Calculated properties

DFT-r2SCAN gives the (100) surface of C15 HfNi2 in Fd-3m (ending in half a plane of Hf over 2 Ni) a work function of 4.02 eV.